DFT results

| formula | system | theory | remark | isotropic ⁹¹Zr hyperfine coupling a [MHz] |
|---|---|---|---|---|
| m-ZrO2 | Mg_Zr defect, charge -1, spin 1/2, about C1 symmetry, nucleus: Zr with 7 O at 2.05 to 2.25 Å, 2.25 Å from the atom with the most spin | HSE | this charge is never the stable one; the isotropic part is numerically unsure by about 3 MHz; the isotropic part lacks core polarization | 9.64 |